Crystal, Case, Method, Remark, "Final-state energy with products adsorbed, relative to reactants at infinite separation [eV]", Reaction energy from the separated reactants to the separated products [eV]
a-HfO2 (6.7 OH/nm²), "reaction O-[C3H9Si]* + InMe3 → O-InMe2* + [C3H9Si]Me (InMe3 = trimethylindium) at a full inhibitor layer of (dimethylamino)trimethylsilane (bound by SiMe3(NMe2) + H* → SiC3H9* + C2H7N; 2.5 per nm²), 1.19 nm² supercell", optB88-vdW//r2SCAN+rVV10, not checked against measurements; one patch of a glass that a learned potential made, -1.06, -0.35